Computed values

We ran ωB97X-D3(BJ) on the transition state of the gas-phase ligand exchange HfH(CH3O)3 + AlH3 → HfH2(CH3O)2 + AlH2(CH3O) (singlet path) and found that its Al-O distance (forming bond) is 2.27 angstrom and its Mayer bond order of the developing aluminum–oxygen bond is 0.26.
We ran ωB97X-D3(BJ) on the protonolysis reaction Al(CH3)(OH)2(g) + H2O(g) → Al(OH)3(g) + CH4(g) and found that its newly formed Al–O bond distance in product 1 is 1.69 angstrom, its Mayer bond index for the Al-O bond formed in the first product is 1.23, its charge on Al in the first product from Hirshfeld population analysis is 0.72 e, its length of the newly formed H–C bond in the second product is 1.10 angstrom and its Mayer bond order of the second product's new hydrogen–carbon bond is 1.00.